Computed values

Crystal & Case & Theory & Remark & Result \\
\hline
the gas-phase dissociation ZnEt(CF3)⁺ → ZnEt + CF3⁺ & - & ωB97M-V//ωB97X-D3(BJ) & not checked against measurements & dissociation energy at 0 K 2.93 eV \\
the aqueous conversion of [RuO3(OH)(H2O)] (trigonal bipyramidal, doublet) to [RuO3(OH)] (tetrahedral, doublet) & balanced by liquid water & ωB97M-V/SMD//B3LYP-D4 with no outer waters & not checked against measurements & standard Gibbs energy change at 25 °C -4.1 kJ/mol \\